r²SCAN-D4//PBE0-D3(BJ) run on the gas-phase reaction BH2(iBu) → BH + isobutane (remark: not checked against measurements; the saddle lies below the separated products) finished: one-step activation enthalpy at 298 K = 372.0 kJ/mol
r²SCAN-D4//PBE0-D3(BJ) run on gas-phase reaction Se(OMe)2 + H2O → Se(OH)(OMe) + MeOH (remark: not checked against measurements; the barrier from the reactants' complex may be much higher) finished: ΔH^‡ at 298 K for one step, referenced to isolated reactants = 92.9 kJ/mol
PW6B95-D3(BJ)//ωB97X-D3(BJ) run on the gas-phase oxygen transfer Ru(tmm)(CO)2 + N2O → RuO(tmm)(CO)2 + N2, tmm: trimethylenemethane (remark: the same calculation in ωB97M-V missed its lab check on activation energies) finished: enthalpy of activation at 298 K (singlet pathway, from separated reactants) = 128.5 kJ/mol
r²SCAN-D4//PBE0-D3(BJ) run on gas-phase reaction AlH2(NEtMe) → AlH3 + MeN=CHMe (remark: not checked against measurements; the saddle lies below the separated products) finished: one-step activation enthalpy at 298 K = 123.0 kJ/mol
ωB97M-V//PBE0-D3(BJ) run on gas-phase reaction AlH2(MeCp) → AlH + cyclo[C(CH3)CHCH2CHCH] (remark: this method missed its lab check on main-group barriers; a bond opens before this saddle, over an unknown barrier) finished: ΔH‡(298 K), single step = 215.4 kJ/mol
ωB97M-V//ωB97X-D3(BJ) run on gas-phase abstraction Pt(MeCp)(CH3)3 + OH → Pt(cyclo[C(CH2)CHCHCHCH])(CH3)3 + H2O (remark: this method missed its lab check on activation energies) finished: activation enthalpy at 298 K relative to the separated reactants on the doublet surface = -2.7 kJ/mol
PBE0-D3(BJ)//ωB97X-D3(BJ) run on gas-phase protolysis RuCp2 + HI → RuCpI + CpH (remark: the same calculation in ωB97M-V missed its lab check on activation energies; the saddle lies below the separated products) finished: enthalpy of activation at 298 K (singlet pathway, from separated reactants) = 108.9 kJ/mol
PBE0-D3(BJ) run on the gas-phase reaction InCp + NH3 → In(NH2) + CpH (remark: not checked against measurements; the saddle lies below the separated products; the barrier from the reactants' complex may be much higher) finished: ΔH^‡ at 298 K for one step, referenced to isolated reactants = 95.8 kJ/mol, activation entropy at 298 K and 1 bar for a single step, relative to separated reactants = -133 J/(mol K)
PBE0-D3(BJ)//ωB97X-D3(BJ) run on the gas-phase ligand exchange ReF6 + Si2H6 → ReHF5 + SiH3SiH2F (remark: not checked against measurements; strong spin-orbit coupling is left out) finished: activation enthalpy at 298 K relative to the separated reactants on the doublet surface = 72.6 kJ/mol
CCSD(T)//PBE0-D3(BJ) run on gas-phase reaction Sb(OiPr)3 + H2O → Sb(OH)(OiPr)2 + iPrOH (remark: not checked against measurements; the barrier from the reactants' complex may be much higher) finished: ΔH^‡ at 298 K for one step, referenced to isolated reactants = 37.4 kJ/mol
CCSD(T)//ωB97X-D3(BJ) run on the gas-phase ligand exchange Ti(CH3)Cl3 + Si2H6 → TiH(CH3)Cl2 + SiH3SiH2Cl (remark: not checked against measurements; its basis overbinds saddles with such heavy atoms, so the barrier is probably too low) finished: enthalpy of activation at 298 K (singlet pathway, from separated reactants) = 114.8 kJ/mol
PBE0-D3(BJ) run on the gas-phase reaction SnCl3(OtBu) → SnCl3(OH) + Me2C=CH2 (remark: not checked against measurements) finished: one-step activation enthalpy at 298 K = 203.1 kJ/mol, molar entropy of activation for one step at 298 K and 1 bar = 20 J/(mol K)
CCSD(T)//PBE0-D3(BJ) run on gas-phase reaction NbEt5 + H2O → NbEt4(OH) + C2H6 (remark: not checked against measurements; the barrier from the reactants' complex may be much higher) finished: ΔH^‡ at 298 K for one step, referenced to isolated reactants = 23.6 kJ/mol
r²SCAN-D4//ωB97X-D3(BJ) (ωB97X-V for some structures) run on gas-phase reaction MoOCl4 + Si(NH2)(OSiH3)3 → Mo(NHSi(OSiH3)3)(OH)Cl4, second reactant: a molecular model of an amino group on oxide; surface modeled: silicon oxynitride (remark: not checked against measurements) finished: enthalpy of activation at 298 K (singlet pathway, from separated reactants) = 112.6 kJ/mol
ωB97M-V//PBE0-D3(BJ) run on gas-phase reaction Cu(iPr-amd) → CuH + CH3CH(CH3)NC(CH3)NC(CH3)CH3, iPr-amd: N,N'-diisopropylacetamidinate (remark: this method missed its lab check on main-group barriers; the saddle lies below the separated products) finished: ΔH‡(298 K), single step = 70.2 kJ/mol
ωB97M-V//PBE0-D3(BJ) run on the gas-phase reaction SiH3(NiPr2) + HF → SiH3F + HNiPr2 (remark: not checked against measurements; the barrier from the reactants' complex may be much higher) finished: ΔH^‡ at 298 K for one step, referenced to isolated reactants = 5.2 kJ/mol, Gibbs free energy of activation at 298 K and 1 bar (one step, relative to separated reactants) = 54 kJ/mol, Gibbs free energy of activation at 500 K and 1 bar (one step, relative to separated reactants) = 87 kJ/mol, Gibbs free energy of activation at 700 K and 1 bar (one step, relative to separated reactants) = 120 kJ/mol